First-principles data

Within SCAN, Be₄NaSb₃ (space group R-3m, #166) is found to have a theoretical bandgap of 0.00 eV. Within GGA-PBEsol, AlC₂Hf₅ (space group P-6m2, #187) is found to have a formation energy from the elements of -0.63 eV/atom. Within B3PW91, Ag₂Se₂SiTe₂Zn (space group C2, #5) (+2% uniaxial strain along [100]) is found to have a theoretical bandgap of 1.48 eV. Ag₂O₄SiZn (space group Pc, #7) (+0.8% biaxial strain in the (001) plane) was studied in GGA-PBEsol, where its theoretical bandgap equals 0.55 eV. Within r2SCAN meta-GGA, As₂In₇N₃Sb₂ (space group P1, #1) (at 0.5 GPa) is found to have a volume per atom of 23.2 Å³/atom. S₇SeSn₃Ti (space group R3m, #160) (+2% uniaxial strain along [0001], other dimensions held) was studied in evGW@r²SCAN, where its theoretical lowest direct band-gap energy E_dir equals 1.791 eV. PtCu3 (space group Pm-3m) (-1.5% uniaxial strain along [110]) was studied in HSE06 hybrid DFT, where its theoretical bandgap equals 0.00 eV. Experiment gives unstrained PtCu3 (ordered L1_2, Pm-3m) a band gap of 0 eV (metallic, no gap). Ba4Mg4AsP3O2 (space group Amm2) (-3% biaxial strain in the (010) plane) was studied in GGA-PBEsol, where its avg. in-plane stress (+ = tension) equals -4.523 GPa. Within OFR2, Br₂Cl₂CuTl₂ (space group I4/mmm, #139) (+2% biaxial strain in the (110) plane) is found to have a density of states within about 0.2 eV of the Fermi energy of 0.499 states/eV per atom. Within r²SCAN+rVV10, Cl₄H₂Sn₂ (space group P2₁/c, #14) (at 2 GPa) is found to have a maximum first-shell H–neighbour separation r_max of 1.692 angstrom and a relative volume change of -12.34 %. Al₃NiPtRh (space group P4mm, #99) (+2.4% uniaxial strain along [110], other dimensions held) was studied in HSE06 hybrid DFT, where its theoretical bandgap equals 0.00 eV. ZrV3O8 (space group Cm) was studied in MACE-MPA-0 (machine-learned potential), where its wavenumber of the lowest-lying optical phonon at the Brillouin zone centre (negative if imaginary) equals 104.0 1/cm. Within PET-OMat-S (machine-learned potential), ZrMnGaC (space group P-6m2) is found to have a wavenumber of the lowest-lying optical phonon at the Brillouin zone centre (negative if imaginary) of 74.49 1/cm. Within PBEsol+DMFT, Cu₆LuSe₈ (space group Fm-3m, #225) is found to have a theoretical bandgap of 0.00 eV. Ba₂BrIO₄Y₂ (space group P4mm, #99) was studied in BEEF-vdW (remark: doubtful: it includes the strain energy of another functional's geometry), where its formation energy from the elements equals -2.91 eV/atom. Within DFT-LDA, PtSbU (space group P6₃/mmc, #194) is found to have a spin polarisation in the vicinity of the Fermi level of 29.07 % and a maximum atom-resolved spin moment of 1.651 μB. Within rVV10, ordered Ga₀.₈₇₅Al₀.₁₂₅Se (space group P3m1, #156) is found to have a wavenumber of the lowest-lying optical phonon at the Brillouin zone centre (negative if imaginary) of 12.38 1/cm. S₂Se₂Te₂Zr₃ (space group P1, #1) (P1 order with 53% unlike pairs) was studied in HSE06+D3(BJ) (remark: doubtful: it includes the strain energy of another functional's geometry), where its E − E(P1 order, 67% unlike pairs) equals 0.665 meV atom⁻¹. Within r²SCAN0, Al₆AsN₅ (space group R3, #146) is found to have a theoretical lowest direct band-gap energy E_dir of 4.396 eV. Cu₂Fe₂O₅S₂Sr₃ (space group I4/mmm, #139) (-1% biaxial strain in the (001) plane) was studied in r2SCAN meta-GGA, where its theoretical bandgap equals 0.00 eV. CoPSe (cobalt phosphoselenide) (space group P2₁/c, #14) (at 3 GPa) was studied in HSE06 hybrid DFT, where its lattice parameter along the a axis equals 5.711 angstrom, its unit cell dimension b equals 5.513 angstrom, its length of lattice vector c equals 5.666 angstrom, its mass density equals 6.503 g/cm^3, its average distance from each atom to its closest neighbor equals 2.233 angstrom and its shortest center-to-vertex distance in the P coordination polyhedron equals 2.202 angstrom. Experiment gives CoPSe (pyrite-type derivative, Pa-3) a density of 6.29 g/cm³ (298 K, high-pressure modification, X-ray density). Cl₆InMnV (space group P312, #149) was studied in optB86b-vdW, where its density of states within about 0.2 eV of the Fermi energy equals 0.660 states/eV per atom, its spin polarisation in the vicinity of the Fermi level equals 100 % and its maximum atom-resolved spin moment equals 4.332 μB. Within PET-OMat-S (machine-learned potential), AgAl₃Ni (space group Cm, #8) is found to have a B0 of 98 GPa. CaI₃In (space group R3m, #160) was studied in PET-OMAD-S (machine-learned potential), where its volume per atom equals 45.7 Å³/atom.